| compound | symmetry | system | theory | remark | result | measured |
|---|---|---|---|---|---|---|
| Co3Ni5Sn4 | P3m1 | - | SevenNet-l3i5 (machine-learned potential) | - | elastic constant C44 9.42 GPa; Poisson's ratio (Hill average) 0.453; longitudinal speed of sound in a polycrystal 4.015 km/s; transverse speed of sound in a polycrystal 1.176 km/s; elastic Debye temperature 166.1 K | - |
| C6H2B2Cl2O4 | P-1 | - | r²SCAN+D3(BJ) | doubtful | mean electron effective mass 2.50 electron masses | - |
| Fe8Al | I4/mmm | - | r²SCAN-L | - | net magnetic moment 1.88 μB per atom | - |
| ordered Ta0.5Nb0.5Te4 | P422 | - | PBEsol | - | volume 28.4 Å³ per atom | - |
| Cd2Al2Se3Te2 | P-3m1 | +3% biaxial strain in the (0001) plane | PBEsol+D3 | - | calculated smallest direct gap 1.119 eV | - |
| Pt3Ni4Sn | C2/m | - | HSE12s | - | calculated band gap 0.00 eV | - |
| CI3F | Pnma | 6 GPa | r²SCAN+rVV10 | doubtful | mean electron effective mass 1.08 electron masses | - |
| Sr3ZnO4 | Pm-3m | - | PBEsol | - | bulk modulus 101 GPa | - |
| hcp Ar | P63/mmc | - | vdW-DF3-opt2 | - | hole mass (harmonic mean over directions) 2.682 m_e; shear modulus (Hill average) 2.22 GPa; Young's modulus (Hill average) 5.63 GPa; elastic constant C11 7.27 GPa; elastic constant C12 3.08 GPa | Ar (solid, Fm-3m): shear modulus 1 GPa (76.8 K, Hill average of single-crystal elastic constants), Young's modulus 3.5 GPa (0 K) |
| Ba4PTe2Br | I4/mmm | - | HSE06 | - | volume 40.9 Å³ per atom | - |
| Y3Cd4Al2 | C2/m | - | PET-OMat-S (machine-learned potential) | without LO-TO splitting | highest zone-center phonon frequency 258 cm⁻¹ | - |
| Ta2CrFeRu2 | C2/m | [100] axis strained by +4.5%, remaining dimensions unchanged | MS-B86bl | doubtful | density of states within about 0.2 eV of the Fermi level 1.189 states/eV per atom; spin polarisation near the Fermi level -14.80 %; largest spin moment on one atom 2.372 μB | - |